ordered Sn0.1Ge0.2Si0.7 (P1), neutral Ge vacancy (VGe) (site 2 of 2), 30-atom cell, chemical potentials of the pure elements
functional: WC
remark: doubtful: it includes the strain energy of another functional's geometry
defect formation enthalpy ΔH_f: 2.89 eV

Zr6CuTe2 (P-62m)
functional: HSE06
calculated band gap: 0.00 eV

AuCoF6, ultrathin sheet
functional: HSE06
conduction band minimum below the vacuum level: 6.93 eV

LaMnF5 (C2/c), substitutional Cr impurity at the Mn site (CrMn), site fraction 1/4
functional: r2SCAN
remark: not the ground state
net spin magnetization integrated over the cell: 19 μ_B
highest spin moment of any atom: 4.366 μ_B

ε-tantalum nitride (P-62m), substitutional Cr impurity at the Ta site (CrTa) (6-fold site), 5.56% Cr doping
functional: PBEsol+DMFT
remark: doubtful: the cells may differ in a second way, such as a distortion that only some of them made, so their differences needn't come from the stated change
maximum long-time d-shell magnetic moment in the paramagnetic phase: 2.645 μ_B
maximum equal-time d-shell moment: 3.060 μ_B

moncheite (platinum ditelluride), substitutional Hf impurity at the Pt site (HfPt), site fraction 1/9
functional: PET-OMAD-S (machine-learned potential)
substitutional energy: 0.08 eV

Ca2Ga4SnGe (Cmmm)
functional: PBEsol
electronic density of states near the Fermi level (within about 0.4 eV): 0.426 states/eV per atom
mixing energy relative to CaGa2Sn and CaGa2Ge in the P4/mmm structure: 5.785 meV per atom

Bi3InTe6 (Cmc21)
functional: LDA
calculated direct gap E_g,dir: 0.216 eV

β-molybdenum monoboride (Cmcm)
functional: PBEsol
electronic density of states near the Fermi level (within about 0.2 eV): 0.441 states/eV per atom
average Fermi velocity: 5.855 10⁵ m/s

Cs2GeBr6 (Fm-3m)
functional: PBEsol+D3
calculated band gap: 1.03 eV

HgCN2 (mercury(II) cyanamide) (P21/c), substitutional Cd impurity at the Hg site (CdHg), site fraction 1/8
functional: r2SCAN+rVV10
unit-cell parameter a: 5.448 Å
length of lattice vector b: 7.052 Å
lattice parameter c: 6.641 Å
change in cell volume per atom: -2.108 %

GeSi5 (Pm), As substituting for Ge, 1 in 8
functional: PET-OMat-S (machine-learned potential)
substitutional energy: 0.19 eV

ordered Cd0.8Hg0.2Te (Cm)
functional: PBEsol
isotropic aggregate V_S: 1.505 km s⁻¹
Debye temperature from elastic wave velocities: 155.1 K

TaRhP (Pnma), substitutional Sb impurity at the P site (SbP), site fraction 1/8
functional: MACE-MPA-0 (machine-learned potential)
substitutional energy: 2.24 eV

RbKLi2Se2 (P4mm), substitutional Bi impurity at the Se site (BiSe) (site 2 of 2), site fraction 1/8
functional: PBEsol+SOC
net spin magnetization integrated over the cell: 0.933 μ_B
highest spin moment of any atom: 0.269 μ_B
maximum absolute site-resolved orbital moment m_orb: 0.234 μ_B

ScPt2Sn (P63/mmc), Zn substituting for Sn, 1 in 8
functional: OFR2
remark: doubtful: it includes the strain energy of another functional's geometry
substitutional energy: 0.31 eV